Compound; System; Theory; Remark; Result
O vacancy near the amorphous Al₂O₃/β-Ga₂O₃(2̄01) interface; 3.1 Å into the amorphous Al2O3 from interface 1, total charge +2, reaction: H in the O vacancy + H on a nearby anion → the vacancy + H2; HISS + transition-state theory with a kT/h prefactor; "one path at one site in one model; not checked against measurements"; "log10 kr (s⁻¹, ZPE-corrected, T = 125 °C) 10.2; log10 kr (s⁻¹, ZPE-corrected, T = 400 °C) 11.5"
the reaction SiFI2* → SiFI* + I* on Co/Si-terminated CoSi2(110); -; rev-vdW-DF2; not checked against measurements; ΔrE for separately adsorbed species -0.18 eV
β-Si₃N₄(101̄0) with surface group densities of 4.5 nm⁻² for NH₂ and 4.5 nm⁻² for NH; "etch step (*N)2SiF2 + HF(g) + H2O(g) → (*N)SiF3 + *NH + H2O(g) (HF breaking the Si-N back bond, with H2O as the proton's relay; once the site has reacted with 1 HF), 1.32 nm² surface cell"; r2SCAN+rVV10; -; "highest occupied level of the slab relative to the vacuum level before reaction -4.94 eV; position of the slab's lowest empty level prior to reaction, with the vacuum level set to zero -0.83 eV; outward dipole moment of the cell at the TS relative to the unreacted surface -0.55 e Å"
amorphous Al₂O₃ surface with OH at an areal density of 7.2 nm⁻²; "surface O atom (bonded to H and 2 Al; donating an H bond to O; 3.4 Å below the adsorbate-free surface's top heavy atom) beside intact adsorbed Ta(NMe2)5, 0.45 nm⁻² coverage"; r2SCAN ΔSCF on r2SCAN+rVV10 geometries; "its lab check passed, but had no case like this; one small patch, and a learned potential made the glass; the surface is metastable, as it has a lower form; partly dissociated, with a bond stretched by over 18%; at best metastable, as a reacted form is lower; a bond of the surface opens"; "BE(O 1s) relative to E_vac of the surface prior to adsorption (single-line experimental calibration) 536.80 eV; O 1s core-level shift with respect to the substrate line 0.76 eV; O 1s XPS shift due to initial-state effects, measured from the substrate's own peak 0.36 eV; final-state contribution to the O 1s core-level shift relative to the substrate peak 0.40 eV"
O adsorbed at 18.8 per nm² on Ge(100)-(2×1) with one Cl terminating each dimer atom; 1.28 nm² surface cell; HSE06//r2SCAN+rVV10; "a rebuilt layer, which a real surface needn't reach; r2SCAN+rVV10 missed its lab check on level shifts"; "energy of the highest occupied electronic state in the slab's upper half, with the vacuum level at zero -6.44 eV; CBM of the slab's upper half vs. vacuum -4.45 eV"
amorphous In2O3; "O atom (neighbours In at 2.07 Å (which has 5 O), In at 2.12 Å (5 O), In at 2.17 Å (6 O), In at 2.29 Å (5 O); 2.72 Å from the defect) at interstitial H (charge -1; as H on metal; nearest metals In at 1.7 Å, In at 3.1 Å, In at 3.1 Å, In at 3.2 Å and In at 3.5 Å)"; LAK ΔSCF on r2SCAN geometries; "not checked against measurements; a learned potential made the glass; usually not the lowest form at this charge; includes a lasting rearrangement of the glass; without the cell's charged background, about 0.2 eV higher per unit of positive charge"; O 1s core-level binding energy shift relative to the O average in the defect-free film -0.37 eV
gaseous IrCp(CO)(NCMe); name: (acetonitrile)(carbonyl)(cyclopentadienyl)iridium; ωB97M-V without VV10//ωB97X-D3(BJ); not checked against measurements; mean static electronic polarizability volume α′ 19.8 Å^3
a-GaZnO (Ga:Zn = 1:1); "Zn atom (neighbours O at 1.94, 1.96, 1.96 and 1.96 Å; nearest metal Ga at 3.11 Å; 3.59 Å from the defect) at an O vacancy (charge +2; the missing O was bonded to 2 Ga and 1 Zn; nearest metals Ga at 2.0 Å, Ga at 2.1 Å, Zn at 2.1 Å, Ga at 2.2 Å and Ga at 3.2 Å)"; LAK ΔSCF on r2SCAN geometries; "not checked against measurements; a learned potential made the glass; includes a lasting rearrangement of the glass; without the cell's charged background, about 0.2 eV higher per unit of positive charge"; Zn 2p core-level binding energy shift relative to the Zn average in the defect-free film -0.64 eV
Al(CH₂CHCH₂)(C₂H₅)₂* on Al-terminated Ni₂Al₃(101̄1); -; r2SCAN+rVV10//rev-vdW-DF2; the same calculation in rev-vdW-DF2 missed its lab check on binding energies; "harmonic Gibbs free energy of adsorption at 10 Pa and 200 °C -1.03 eV; harmonic Gibbs free energy of adsorption at 10 Pa and 300 °C -0.73 eV; harmonic Gibbs free energy of adsorption at 10 Pa and 400 °C -0.42 eV"
a-InZnO (In:Zn = 2:1); "O atom (bonded to 4 In; 3.19 Å from the defect) at an O vacancy with one H 3.1 Å away (charge -1; as H on metal; the missing O was bonded to 3 In; the metals nearest to the vacant site are In at 1.5 Å, In at 2.1 Å, In at 2.4 Å, Zn at 2.4 Å and In at 3.6 Å)"; LAK on r2SCAN geometries; "such values missed their lab check; a learned potential made the glass; it may ionize in a larger cell; metals trap two of the electrons, and in HSE06 such forms are almost never as stable as charge +1; includes a lasting rearrangement of the glass"; C_Q (e²qQ/h) of ¹⁷O -1.57 MHz
amorphous Ga2O3; "O atom (neighbours Ga at 1.87 Å (which has 4 O), Ga at 1.91 Å (4 O), Ga at 1.92 Å (3 O); 3.22 Å from the defect) at an O vacancy (charge 0; the missing O was bonded to 3 Ga; nearest metals Ga at 1.4 Å, Ga at 1.7 Å, Ga at 2.5 Å, Ga at 3.3 Å and Ga at 3.4 Å)"; r2SCAN; "such values missed their lab check; a learned potential made the glass"; "C_Q (e²qQ/h) of ¹⁷O 4.64 MHz; EFG asymmetry parameter η 0.77"
amorphous In-Ga-Zn-O (In:Ga:Zn = 1:1:4); "O atom (bonded to 1 In, 1 Ga and 2 Zn; 1.91 Å from the defect) at interstitial H (charge +1; as a hydroxyl; nearest metals Zn at 2.4 Å, Zn at 2.4 Å, Zn at 2.5 Å, Zn at 2.7 Å and In at 2.7 Å)"; r2SCAN; "not checked against measurements; a learned potential made the glass; without the cell's charged background, about 0.2 eV higher per unit of positive charge; with the core hole its sign may differ"; "initial-state contribution to the O 1s binding energy shift from the average over O atoms in the defect-free film 0.75 eV; initial-state O 1s core-level shift (CLS) from the same atom's binding energy in the pristine structure 0.35 eV"
c-elemental silicon; Sn on a lattice site paired with Pt on a lattice site, charge -1, spin 1/2, about C1 symmetry, nucleus: Pt with 3 Si at 2.31 Å and 1 Sn at 2.56 Å, part of the defect and with the most spin; PBEsol on HSE06 geometries; "transition-metal guests' couplings missed their lab check; not a gapped ground state in this method; sensitive to the k-mesh; rough, as it's sensitive to the k-mesh; the orbital term is left out, and may be large"; axial component (A∥ − A_iso)/2 of the ¹⁹⁵Pt hyperfine tensor 116 MHz
H-precovered Mo(110) (11.4 H per nm²) with adsorbed Mo(CH₂CHCHCH₂)₃; surface cell area 1.75 nm²; rev-vdW-DF2; "this method missed its lab check on clean surfaces; an adsorbed state may be short-lived"; ΔE_ads relative to the clean surface (positive = weaker adsorption) 3.46 eV
Mo(CO)₆/hydroxylated m-HfO₂(001), bridging OH density 7.6 nm⁻²; molecularly adsorbed at 0.95 per nm²; r2SCAN+rVV10; not checked against measurements; adsorption energy E_ads (negative = exothermic) -0.74 eV
amorphous In-Ga-Zn-O (In:Ga:Zn = 2:1:3); "O atom (bonded to 1 In and 2 Zn; to 1 In and 3 Zn without the defect; 2.04 Å from the defect) at an O vacancy (charge +2; the missing O was bonded to 2 In and 2 Zn; nearest metals Zn at 2.1 Å, In at 2.3 Å, In at 2.3 Å, Zn at 2.4 Å and Zn at 3.5 Å)"; HSE06 on r2SCAN geometries; "such values missed their lab check; a learned potential made the glass"; C_Q (e²qQ/h) of ¹⁷O 2.30 MHz